Simulation summary

According to PBEsol ΔSCF on r²SCAN+rVV10 geometries, a surface Hf atom (bonded to 7 O; 1.8 Å below the adsorbate-free surface's top heavy atom) beside intact adsorbed AlMeCl2 on OH-terminated m-HfO2(-111) (terminal OH: 2.3 nm⁻², bridging OH: 2.3 nm⁻²) (θ = 0.76 nm⁻²) (remark: its lab check passed, but had no case like this; a bond of the surface opens; less sure for a transition metal in a compound) has a Hf 4f7/2 binding energy shift relative to the substrate peak of 0.13 eV.